Computed values

## pristine (111) facet of Ni, ordered monolayer of the amine C6H7N (R-NH2 → RNH2*, R = phenyl), packing density 3.85 molecules/nm², 2 per supercell
BEEF-vdW on rev-vdW-DF2 geometries results
remark: this kind of calculation missed its lab check; such changes were mostly too negative
change in work function on coating: -2.11 eV

## cubic GaP, manganese atom occupying a gallium lattice site (MnGa), chemical potentials referenced to the elemental phases
rev-vdW-DF2 with HSE06 band edges results
remark: not checked against measurements
formation energy with Fermi level in mid gap: 0.95 eV
most stable charge with Fermi level in mid gap: -1 e

## the reactant complex of the gas-phase abstraction Ru(cymene)(chd) + CH3 → Ru(cyclo[C(CH(CH2)(CH3))CHCHC(CH3)CHCH])(chd) + CH4, doublet; chd: 1,3-cyclohexadiene, cymene: p-cymene
PW6B95-D3(BJ)//ωB97X-D3(BJ) results
remark: not checked against measurements
enthalpy at 298 K relative to the separated reactants: -6.2 kJ/mol

## solid Ga(hfac)3, molecular solid, space group: P21/c, formula units per primitive cell: 4, packing: hypothetical, from the Cr analog
r²SCAN-D4//rev-vdW-DF2 results
remark: the same calculation in rev-vdW-DF2 missed its lab check on differences between like compounds; melting and decomposition are ignored; this method overstates metal-organics' vapor pressures, on average over tenfold; a very soft mode may overstate the entropy and pressure
log10 of the vapor pressure in Pa (0 °C): -1.9
log10 of the vapor pressure in Pa (25 °C): 0.0
log10 of the vapor pressure in Pa (50 °C): 1.7

## rutile GeO$_2$ (P42/mnm) with a 1.04% Cl fraction on the O sublattice (7.5×10²⁰ cm⁻³), periodically doped with neutral impurities, r2SCAN cell parameters from before doping, excluding SOC
r2SCAN meta-GGA results
remark: the same calculation in HSE06 missed its lab check
calculated change in the band gap on doping (between the host-like band edges): -0.008 eV

## the reaction Al(CH3CH(CH2)CH3)2I* → Al(CH3CH(CH2)CH3)2* + I* on Al/Cu-terminated η2-CuAl(001) (axes b < c < a)
rev-vdW-DF2 results
remark: this method missed its lab check
activation barrier from the adsorbed reactant: 0.20 eV
energy of the transition state relative to the gas-phase reactant: -1.77 eV

## pristine (111) facet of Ir, ordered monolayer of the sulfonic acid C4H10O3S (R-SO3H → RSO3* + ½ H2, R = butyl), packing density 4.49 molecules/nm², 2 per supercell
r²SCAN+rVV10 on rev-vdW-DF2 geometries results
remark: not checked against measurements
work function of the uncoated surface: 5.64 eV

## LaAlO$_3$ glass, reaction Al-O + H2 → Al-H + H-O of one molecule with one Al-O bond, at one 1.78 Å bond picked for a low transition state, with the attacked Al bonded to 4 O, and the leaving O to 3 Al and 1 La at angles of 91°, 92° and 175° to the bond, with the molecule beside it, before it reacts
r²SCAN+rVV10 results
remark: a learned potential made the glass
Bader charge of the attacked Al: 2.47 e
Bader charge of the leaving O: -1.64 e
Bader charge of the molecule's attacking H: 0.03 e
Bader charge of the transferred H: -0.05 e

## normal spinel MgAl$_2$O$_4$, selenium atom occupying an oxygen lattice site (SeO)
r²SCAN with HSE06 band edges results
remark: such peaks were too low in GaN
emission peak if radiative (electron capture at charge +1): 3.68 eV

## low quartz (SiO$_2$), zirconium–zirconium complex (ZrSi–ZrSi), total magnetization (μB): 0 for q = 0, 1 for q = -1, metastable minimum for q = -1
r2SCAN meta-GGA results
remark: the same atoms are lower as another defect; the pair isn't bound at some charges; one vibration describes it poorly; such values missed their lab check
Huang Rhys factor (charge 0, from the geometry of charge -1): 65
effective phonon energy (charge 0, along the 0/-1 configuration coordinate): 16 meV
effective phonon energy (charge -1, along the 0/-1 configuration coordinate): 17 meV
emission width at 0 K (hole capture at charge -1): 0.54 eV

## Hf-N bond-breaking reaction in wet etching of an oxidized hafnium nitride surface (modeled as the cluster HfF$_3$-NH$_2$) by aqueous H$_3$PO$_4$, extra explicit waters: 3, etchant: 1 M, path: new group binds to the metal first
LC-ωPBE-D3(BJ)/SMD//B3LYP-D4 results
remark: this method missed its lab check; the metal has fewer neighbors than in many solids, so may react far more easily than its film; the metal may hold too few waters; ωB97M-V's barriers on metals are below measured ones
Gibbs energy barrier at 25 °C (largest rise from the reactants or any minimum reached first): 55.6 kJ/mol
log10 of the Eyring rate per bond in s⁻¹ (25 °C, 1 mol/L of etchant): 3.0

## Cu 6-atom cluster on dimerized Si(100)-(2×1) carrying a single Cl on every dimer atom, no chemical reaction with the support
HSE06+D3(BJ)//r²SCAN+rVV10 results
remark: the same calculation in r2SCAN+rVV10 missed its lab check; an atom lies within the surface; a larger cell may hold a lower, longer shape; rests on an intact structure that is metastable against reacting with the surface; the flat form isn't level
energy of the heaped or upright form less the flat-lying form: -0.34 eV

## reactant complex of the gas-phase oxidative addition Rh(hfac)(CO)2 + N2H4 → Rh(hfac)(NH2)2(CO)2, singlet; hfac: hexafluoroacetylacetonate
ωB97X-D3(BJ) results
entropy at 298 K and 1 bar relative to the separated reactants: -151.9 J/(mol K)
total Hirshfeld charge on the first reactant's atoms: -0.23 e

## oxygen vacancy (V_O) in the vicinity of the β-Ga$_2$O$_3$($\bar{2}$01)/amorphous SiO$_2$ interface, 6.1 Å into the β-Ga2O3 from interface 1, total charge +1, reaction: H in the O vacancy → the vacancy + H on a nearby anion
HISS results
remark: one path at one site in one model; not checked against measurements
forward barrier: 2.00 eV
reverse barrier: 1.13 eV
reaction energy (final less initial state): 0.87 eV

## NH$_2$NH(ads) on N(CH$_3$)$_2$-precovered Mo(110) with a N(CH$_3$)$_2$ areal density of 4.5 × 10^14 cm⁻², A = 1.12 nm²
rev-vdW-DF2 results
remark: this method missed its lab check on clean surfaces; the layer rearranges into a higher form than its reference, and a lower one may exist
formation energy (against NH3(g) and H2(g)): 0.60 eV
change in adsorption energy from the clean surface (positive if weaker): 0.99 eV

## one hydrogen atom on free-standing monolayer hexagonal BN with a six-atom pore (one missing hexagon)
r²SCAN+rVV10 results
remark: not checked against measurements; roughly relaxed, and needn't be a minimum or a saddle
energy relative to the free atom (held at the neck of the widest channel): -0.20 eV

## C (space group Fd-3m), N on C's site next to Si on C's site, charge 0, spin 1/2, about Cs symmetry, nucleus: C with 4 C at 1.53 to 1.55 Å, 2.35 Å from the atom with the most spin
r²SCAN on HSE06 geometries results
remark: in a test radical the isotropic part was over 25% off the all-electron value
isotropic ¹³C hyperfine coupling a: 28.6 MHz
axial ¹³C hyperfine coupling b (A∥ = a + 2b): 2.35 MHz

## beta-Ga$_2$O$_3$, potassium atom occupying a gallium lattice site (KGa), charge +1, spin 3/2, on the Ga site with 4 O at a mean 1.84 Å, about C1 symmetry, nucleus: Ga with 6 O at 1.88 to 2.11 Å, 5.07 Å from the atom with the most spin
PBEsol on HSE06 geometries results
remark: a lower, rearranged state exists; the isotropic part lacks core polarization
isotropic ⁶⁹Ga hyperfine coupling a: -25.0 MHz
axial ⁶⁹Ga hyperfine coupling b (A∥ = a + 2b): -0.19 MHz

## HfZrO4 (space group Cmmm), Rh on Zr's site
DD-RSH-CAM results
remark: this charge state isn't settled
distance from the Rh atom to its nearest neighbour, O (charge -5): 1.98 Å
displacement of the Rh atom from the lattice site (charge -5): 1.32 Å

## cubic Y$_2$O$_3$ (space group Ia$\bar{3}$, No. 206), hafnium atom occupying an yttrium lattice site (HfY), Y site type: 6 × O at mean 2.28 Å, spin polarization 1 μB at q = 0 and 0 μB at q = -1, metastable minimum used for q = -1
r2SCAN meta-GGA results
remark: one charge would lose its carrier to a band
mass-weighted displacement ΔQ between the charge states (0/-1): 1.92 amu^½ Å
largest displacement of an atom between the charge states (0/-1): 0.10 Å

## amorphous Al$_2$O$_3$ with 7.2 OH groups/nm², surface O atom (bonded to H and Al, and to Zr of the adsorbate; 0.5 Å below the adsorbate-free surface's top heavy atom) beside reacted Zr(NEtMe)4 (turned into C12H33N4Zr (with H from the slab, on O)), adsorption density 0.45 nm⁻²
r²SCAN ΔSCF on r²SCAN+rVV10 geometries results
remark: its lab check passed, but had no case like this; one small patch, and a learned potential made the glass; the surface is metastable, as it has a lower form; other products may be lower
core-level O 1s binding energy (from the vacuum level of the adsorbate-free surface, calibrated to one measured line): 536.92 eV
core-level O 1s binding-energy shift (relative to the substrate's own line): 0.89 eV
initial-state part of the O 1s shift (relative to the substrate's own line): 0.64 eV
final-state (screening) part of the O 1s shift (relative to the substrate's own line): 0.25 eV

## TS1 for aqueous HO$_2$⁻ oxidation of the Si-Si bond in the silicon cluster SiH(SiH$_3$)$_2$-SiH$_3$, 4 further explicit waters, etchant at 1 mol/L, multistep oxidation; at this point: Si-O forms
ωB97M-V/SMD//B3LYP-D4 results
Si-Si Wiberg bond order (bond to the leaving group): 0.99
intrinsic atomic orbital charge on the central Si: 0.02 e
intrinsic atomic orbital charge on the leaving Si: 0.45 e

## monoclinic ZrO$_2$ (space group P2$_1$/c, No. 14), chlorine–nitrogen complex (ClO–NO), charge +1, spin 1/2, on the O site with 3 Zr at a mean 2.09 Å and the O site with 3 Zr at a mean 2.09 Å, about C1 symmetry, nucleus: Zr with 5 O at 2.04 to 2.24 Å, 1 N at 2.16 Å and 1 Cl at 2.63 Å, 2.16 Å from the atom with the most spin
PBEsol on HSE06 geometries results
remark: this charge is never the stable one; the isotropic part lacks core polarization
axial ⁹¹Zr hyperfine coupling b (A∥ = a + 2b): -0.66 MHz

## zinc-blende CdTe (space group F-43m), Ti on Cd's site, in its lowest form at each charge
HSE06 hybrid DFT results
remark: not checked against measurements
lowest principal value of the elastic dipole (positive if it expands the crystal) (charge +1, Fermi level at the valence band top): -0.3 eV
middle principal value of the elastic dipole (positive if it expands the crystal) (charge +1, Fermi level at the valence band top): -0.3 eV
highest principal value of the elastic dipole (positive if it expands the crystal) (charge +1, Fermi level at the valence band top): 0.3 eV